## reaction Co(iPr-dad)2* → Co(CH3CH(CH3)NCHCNCH(CH3)CH3)(iPr-dad)* + H* on Co/Si-terminated CoSi(100) precovered with 5.1 Cl per nm², 1.56 nm² cell, iPr-dad: 1,4-diisopropyl-1,4-diazabutadiene
rev-vdW-DF2 results
remark: the barrier may be far too high, as the path may not begin at the reactant's lowest pose
C-H distance in the transition state (breaking bond): 1.70 Å
magnitude of the transition state's imaginary frequency (rigid slab): 642 cm-1
net Bader charge on the adsorbate in the transition state: 0.73 e
zero-point correction to the forward barrier: -0.16 eV

## elementary reaction cyclo[C(CH2)CHCHCHCH]_ads → cyclo[C(CH2)CCHCHCH]_ads + H_ads over Al-terminated D023-type ZrAl3(110)
rev-vdW-DF2 results
C-H distance in the transition state (breaking bond): 1.76 Å
magnitude of the transition state's imaginary frequency (rigid slab): 618 cm-1
net Bader charge on the adsorbate in the transition state: -2.65 e
zero-point correction to the forward barrier: -0.20 eV

## the reaction HCOOH* → COOH* + H* on Ir(111) precovered with 1.9 acac per nm², 1.61 nm² cell, acac: acetylacetonate
rev-vdW-DF2 results
C-H distance in the transition state (breaking bond): 1.19 Å
magnitude of the transition state's imaginary frequency (rigid slab): 120 cm-1
net Bader charge on the adsorbate in the transition state: -0.44 e
zero-point correction to the forward barrier: -0.07 eV

## elementary step CH3CH2CH2CH2* → CH3CH2CH2CH* + H* on the Si-terminated (210) surface of TiSi (cell with b < c < a)
rev-vdW-DF2 results
remark: the barrier may be too low, as DFT didn't follow the whole path
C-H distance in the transition state (breaking bond): 1.61 Å
magnitude of the transition state's imaginary frequency (rigid slab): 614 cm-1
net Bader charge on the adsorbate in the transition state: -1.28 e
zero-point correction to the forward barrier: -0.14 eV

## CH3C(O)2CHC(CH2)O* dissociation to CH3C(O)2CHC(CH)O* + H* at the (100) surface of rhodium
rev-vdW-DF2 results
C-H distance in the transition state (breaking bond): 1.61 Å
magnitude of the transition state's imaginary frequency (rigid slab): 807 cm-1
net Bader charge on the adsorbate in the transition state: -1.32 e
zero-point correction to the forward barrier: -0.16 eV

## dissociation of adsorbed CH3CH(CH3)CH3 into CH3CH(CH2)CH3* and H* on Al-terminated Ni2Al3(10-11)
rev-vdW-DF2 results
C-H distance in the transition state (breaking bond): 1.53 Å
magnitude of the transition state's imaginary frequency (rigid slab): 1307 cm-1
net Bader charge on the adsorbate in the transition state: -0.77 e
zero-point correction to the forward barrier: -0.18 eV

## CH3CH2CH2CH2(ads) → CH3CH2CH2CH(ads) + H(ads) on CoSi2(110) with mixed Co/Si termination
rev-vdW-DF2 results
remark: the barrier may be too low, as DFT didn't follow the whole path
C-H distance in the transition state (breaking bond): 1.72 Å
magnitude of the transition state's imaginary frequency (rigid slab): 397 cm-1
net Bader charge on the adsorbate in the transition state: -1.01 e
zero-point correction to the forward barrier: -0.12 eV

## the reaction RuCp2* + O* → Ru(cyclo[CCHCHCHCH])(Cp)* + OH* on Ru(10-15) precovered with 8.9 O per nm², 1.69 nm² cell
rev-vdW-DF2 results
remark: the layer has a lower arrangement that the search missed; the barrier may be far too high, as the path may not begin at the reactant's lowest pose; the layer rearranges into a higher form than its reference, and a lower one may exist; the search may have missed a lower arrangement of the layer
C-H distance in the transition state (breaking bond): 1.39 Å
H-O distance in the transition state (forming bond): 1.33 Å
magnitude of the transition state's imaginary frequency (rigid slab): 1616 cm-1
net Bader charge on the adsorbate in the transition state: -0.53 e
zero-point correction to the forward barrier: -0.06 eV

## CH3CH(CH3)OH* → CH3CH(CH2)OH* + H* on Mo(110) already carrying 4.5 × 10¹⁴ N(CH3)2/cm², periodic surface cell of 1.12 square nanometres
rev-vdW-DF2 results
remark: the layer rearranges into a higher form than its reference, and a lower one may exist
C-H distance in the transition state (breaking bond): 1.46 Å
magnitude of the transition state's imaginary frequency (rigid slab): 1100 cm-1
net Bader charge on the adsorbate in the transition state: -0.38 e
zero-point correction to the forward barrier: -0.15 eV

## the reaction Me-amd* → CH3NC(CH3)NCH2* + H* on Ni/Si-terminated NiSi(010) (axes b < a < c), Me-amd: N,N'-dimethylacetamidinate
rev-vdW-DF2 results
remark: the barrier may be too low, as DFT didn't follow the whole path
C-H distance in the transition state (breaking bond): 1.64 Å
magnitude of the transition state's imaginary frequency (rigid slab): 449 cm-1
net Bader charge on the adsorbate in the transition state: -1.78 e
zero-point correction to the forward barrier: -0.20 eV

## the reaction Ti(N(CH3)2)2Cl2* → Ti(CH3NCH2)(N(CH3)2)Cl2* + H* on Si-terminated C54-TiSi2(111) precovered with 8.8 Cl per nm², 1.36 nm² cell
rev-vdW-DF2 results
remark: the barrier may be too high, as the path starts above the reactants' lowest state; the surface itself rearranges; counts from the reactant's rearranged layer; the top may be too high, as its layer is in a higher form than the reactant's; the search may have missed a lower arrangement of the layer; may include a further rebuilding of the surface
C-H distance in the transition state (breaking bond): 1.85 Å
magnitude of the transition state's imaginary frequency (rigid slab): 538 cm-1
net Bader charge on the adsorbate in the transition state: 0.09 e
zero-point correction to the forward barrier: -0.16 eV

## CH2CC* dissociating to CHCC* + H* on Al/Cu-terminated θ-CuAl2(101)
rev-vdW-DF2 results
remark: the surface itself rearranges; the barrier may be far too high, as the path may not begin at the reactant's lowest pose
C-H distance in the transition state (breaking bond): 1.73 Å
magnitude of the transition state's imaginary frequency (rigid slab): 780 cm-1
net Bader charge on the adsorbate in the transition state: -2.03 e
zero-point correction to the forward barrier: -0.22 eV